[DFT (r2SCAN)] Co3Mn5 in Cmmm, (001) surface, outermost layer Mn2Co2, subsurface Mn3Co and, on the other side, outermost layer Mn3Co, subsurface Mn2Co2: average surface formation energy = 2.28 J m-2, azimuthally averaged mean surface stress (tensile > 0) = -0.1 N/m
[r2SCAN with HSE06 band edges] LaMg2N4Nb in Pmn21, N vacancy (V_{N}), site 4b at 0.22 0.66 0.61, in the growth that favours it most (remark: further charges may be stable): defect formation energy of the -3 charge state for E_F at the valence band edge = 12.78 eV
[r2SCAN+rVV10 with HSE06 band edges] Cd2HgMgSe4 in I-42m, Li incorporated on the Mg sublattice (Li_{Mg}), in the growth that favours it most: defect formation enthalpy with the Fermi energy at midgap = 0.40 eV
[r2SCAN with HSE06 band edges] H7LiMg2Ru in P63/mmc, Zn incorporated on the Li sublattice (Zn_{Li}): E(+/−) - E_VBM = 3.73 eV, E_CBM - E(+/−) = 0.81 eV
[DFT (r2SCAN)] CoGa6La2 in Fm-3m, (110) surface, outermost layer 2 Ga, subsurface La2CoGa2: displacement of surface gallium atoms away from the middle of the slab = -0.11 angstrom
[DFT (r2SCAN)] Ca7In3O2 in Cmmm, (010) surface, outermost layer Ca2O, subsurface CaIn: E_vac − E_F = 2.57 eV
[hybrid DFT (HSE06)] Si, Pt-Si pair (Pt_{Si}–Si_{i}) (remark: Pt_Si–Si_i(0) has rearranged away from the named sites): E_bind (positive = bound) for Pt_{Si} (q = 0) + Si_{i} (q = 0) -> (Pt_{Si}–Si_{i}) (q = 0) = 3.81 eV
[DFT (r2SCAN)] CaCu5-type LaNi5, (10-10) surface, outermost layer Ni, subsurface 2 Ni and, on the other side, outermost layer LaNi, subsurface Ni: average surface formation energy = 1.84 J m-2, azimuthally averaged mean surface stress (tensile > 0) = 1.6 N/m
[DFT (r2SCAN)] Ga2O7Sb2Sr in R32, (10-14) surface, outermost layer O, subsurface Ga, O and SbO, from the bulk band edges: electron affinity χ = 2.56 eV
[DFT (r2SCAN)] 2H-S2W, Cl-Re pair (Cl_{S}–Re_{W}): E(+/0) - E_VBM = 0.35 eV
[DFT (r2SCAN)] Zr2Al3 in Fdd2, Al and Zr on each other's sites, charge: 0: antisite pair formation energy (nearby sites) = 2.78 eV
[DFT (r2SCAN)] Ba2In2O5 in Pmm2, (010) surface, ending in half a plane of InO2 over Ba: theoretical band gap at the surface = 0.91 eV
[r2SCAN+rVV10] La2NSb in P4/nmm, (100) surface, outermost layer La2NSb, subsurface La2NSb: displacement of surface antimony atoms away from the middle of the slab = -0.08 angstrom, displacement of surface nitrogen atoms away from the middle of the slab = -0.14 angstrom
[hybrid DFT (HSE06)] ZnAl2Se4 in I-4, N on Se's site: E(+/0) - E_VBM = 0.31 eV, E_CBM - E(+/0) = 2.98 eV, E(0/−) - E_VBM = 0.81 eV, E_CBM - E(0/−) = 2.49 eV
[hybrid DFT (HSE06)] PSSe3Y in P-1, Br incorporated on the Se sublattice (Br_{Se}), site 2i at 0.43 0.26 0.38: E(+/0) - E_VBM = 1.33 eV, E_CBM - E(+/0) = 0.82 eV, E(0/−) - E_VBM = 1.36 eV, E_CBM - E(0/−) = 0.79 eV
[r2SCAN with HSE06 band edges] Ag2CdGa2S8Zn3 in P1, Si incorporated on the Ga sublattice (Si_{Ga}), site 1a at 0.98 0.99 0.51, in the growth that favours it most: defect formation enthalpy with the Fermi energy at midgap = 0.44 eV
[r2SCAN+rVV10] PtV2Se6 in C2/m: shortest V–Se bond length = 2.44 angstrom, shortest Pt–Se bond length = 2.50 angstrom
[DFT (r2SCAN)] CuNi3 in P-6m2, (10-11) surface, outermost layer Ni, subsurface Cu: E_vac − E_F = 4.69 eV
[hybrid DFT (HSE06)] double perovskite IrLa2O6Zn, (010) surface, outermost layer a half-occupied layer of O, subsurface a half-occupied layer of O, La, O, ZnIr, O, La, 2 O, 2 O and La, from the bulk band edges: E_vac − E_VBM = 4.95 eV
[DFT (r2SCAN)] CuV6O15 in P-1, (001) surface, ending in half a plane of O over 2 V, O, O, O, O, O, O, O, O, 2 V, Cu, 2 O, 2 O, 2 O, 2 V and V2O2: E_vac − E_F = 7.10 eV
[DFT (r2SCAN)] Fe2AlGe in P4/mmm, (111) surface, ending in Fe2AlGe over Fe2AlGe: surface energy = 1.01 J m-2
[r2SCAN with HSE06 band edges] calcium ferrite-type O4Sc2Sr, Sr-on-Sc antisite (Sr_{Sc}), site 4c at 0.07 0.25 0.39 (remark: further charges may be stable): number of unpaired electrons in the 0 charge state = 1, number of unpaired electrons in the -1 charge state = 0.00
[hybrid DFT (HSE06)] O3PdSr2 in Immm, (101) surface, outermost layer Sr, subsurface O, from the bulk band edges: E_vac − E_VBM = 3.03 eV
[DFT (r2SCAN)] sapphire (Al2O3), Ca-Cl pair (Ca_{Al}–Cl_{O}): E(2+/+) - E_VBM = -0.28 eV, E(+/0) - E_VBM = 0.22 eV
[r2SCAN with HSE06 band edges] La2MgO6Pt in P21/c, Pt vacancy (V_{Pt}), in the growth that favours it most (remark: further charges may be stable): defect formation enthalpy with the Fermi energy at midgap = 1.47 eV
[DFT (r2SCAN)] TiNiGe in Pnma, (001) surface, ending in Ni over Ge: mean tensile surface stress (τ_11 + τ_22)/2 = 2.1 N/m
[r2SCAN+rVV10] CdGeAs0.208P1.792 in I-42d, random alloy: formation energy from the elements = -0.15 eV per atom
[DFT (r2SCAN)] Ca2Pd2Sb in C2/c, (101) surface, ending in Pd over Ca: mean tensile surface stress (τ_11 + τ_22)/2 = 0.8 N/m
[hybrid DFT (HSE06)] Sr1.1Ba1.9V2O8 in R-3m, random alloy: theoretical band gap with SOC = 5.33 eV, theoretical E_g^dir = 5.57 eV, theoretical E_g bowing factor = 0.07 eV
[r2SCAN with HSE06 band edges] spinel MgS4Sc2, interstitial Sc (Sc_{i}), in the growth that favours it most (remark: further charges may be stable): defect formation energy of the +3 charge state for E_F at the valence band edge = -4.21 eV, defect formation energy of the +2 charge state for E_F at the valence band edge = -2.46 eV, defect formation energy of the +1 charge state for E_F at the valence band edge = -0.28 eV, defect formation energy of the 0 charge state for E_F at the valence band edge = 2.13 eV, defect formation energy of the -1 charge state for E_F at the valence band edge = 4.98 eV
[DD-RSH-CAM] AsIn, Cd incorporated on the In sublattice (Cd_{In}): E(0/−) - E_VBM = 0.02 eV, E_CBM - E(0/−) = 0.45 eV [measured: AsIn (F-43m): defect level above the valence band = 11 meV (for Cd, acceptor)]
[r2SCAN+rVV10 with HSE06 band edges] anti-K2NiF4-type Ca4OSb2, interstitial Sb (Sb_{i}), in the growth that favours it most: defect formation energy of the -1 charge state for E_F at the valence band edge = 3.26 eV